When CrNi<sub>6</sub>Zn (space group No. 123) is calculated with r²SCAN, the bare Drude plasma energy is 3.45 eV, the minimum unscreened plasma energy over polarizations is 2.67 eV, the lowest plasmon excitation energy is 11.65 eV, the quasi-static Q<sub>LSPR</sub> (−ε<sub>1</sub>/ε<sub>2</sub>) at 633 nm is 0.57, the absorptance averaged over the solar spectrum in the opaque limit is 31 % and the visible light transmittance of a 10 nm film is 15 %.
When Pd<sub>8</sub>Al<sub>2</sub>Ge (space group No. 12) is calculated with r²SCAN, the bare Drude plasma energy is 4.69 eV, the minimum unscreened plasma energy over polarizations is 4.37 eV, the quasi-static Q<sub>LSPR</sub> (−ε<sub>1</sub>/ε<sub>2</sub>) at 633 nm is 0.32, the absorptance averaged over the solar spectrum in the opaque limit is 37 %, the visible light transmittance of a 10 nm film is 29 % and the energy width ΔE of the hyperbolic window is 0.00 eV.
When La<sub>4</sub>YSe<sub>5</sub> (space group No. 87) is calculated with r2SCAN+rVV10, the bare Drude plasma energy is 4.90 eV, the minimum unscreened plasma energy over polarizations is 4.84 eV, the lowest plasmon excitation energy is 11.54 eV, the quasi-static Q<sub>LSPR</sub> (−ε<sub>1</sub>/ε<sub>2</sub>) at 633 nm is 0.74, the absorptance averaged over the solar spectrum in the opaque limit is 41 % and the visible light transmittance of a 10 nm film is 71 %.
We ran r²SCAN on Tm<sub>6</sub>Zn<sub>23</sub> (space group No. 225) and found that its bare Drude plasma energy is 3.41 eV, its lowest plasmon excitation energy is 13.08 eV, its quasi-static Q<sub>LSPR</sub> (−ε<sub>1</sub>/ε<sub>2</sub>) at 633 nm is 0.21, its absorptance averaged over the solar spectrum in the opaque limit is 37 %, its visible light transmittance of a 10 nm film is 18 % and its mean imaginary dielectric constant ε₂ due to interband transitions at wavelengths of 800 to 2500 nm is 46.